Formula & Symmetry & System & Theory & Cohesive energy [eV atom⁻¹] & measured \\
\hline
corundum-type Ti$_{2}$O$_{3}$ & R-3c, rhombohedral & - & r²SCAN & 6.74 & cohesive energy 6.666 eV per atom \\
HfAu2 & I4/mmm & - & r²SCAN & 5.00 & - \\
triclinic Mo$_{10}$Ag$_{6}$O$_{33}$ & P-1, triclinic & - & r²SCAN & 5.15 & - \\
tetragonal SeO$_{2}$ & P4$_{2}$/mbc, tetragonal & - & r²SCAN & 3.44 & - \\
chalcopyrite CdGeAs2 & I-42d & - & r2SCAN+rVV10 & 3.01 & - \\
Ni3B & Pnma & - & r²SCAN & 5.25 & - \\
orthorhombic CrC$_{6}$O$_{6}$ & Pnma, orthorhombic & r2SCAN+rVV10 optimized structure & diffusion Monte Carlo & 5.67 & - \\
wurtzite CdSe & P6$_{3}$mc, hexagonal & r2SCAN+rVV10 optimized structure & diffusion Monte Carlo & 2.55 & cohesive energy 108.8 kcal/mol (atomization energy per formula unit) \\
D019 Al$_{3}$Y & P6$_{3}$/mmc, hexagonal & - & r2SCAN+rVV10 & 4.37 & - \\
Y2Fe14B & P42/mnm & - & r2SCAN+rVV10 & 5.02 & - \\
manganese tungstate & P2/c & - & r2SCAN+rVV10 & 6.22 & - \\
B19 TiPt & Pmma & - & r²SCAN & 6.18 & - \\
orthorhombic CdEuGeS$_{4}$ & Ama2, orthorhombic & - & r²SCAN & 3.85 & - \\
skutterudite Ru$_{4}$CeSb$_{12}$ & - & - & r²SCAN & 3.91 & - \\
NaI & Fm-3m & on the r2SCAN+rVV10 structure & AFQMC & 2.78 & cohesive energy 507 kJ/mol \\
cubic TaTl$_{3}$S$_{4}$ & I-43m, cubic & - & r2SCAN+rVV10 & 4.25 & - \\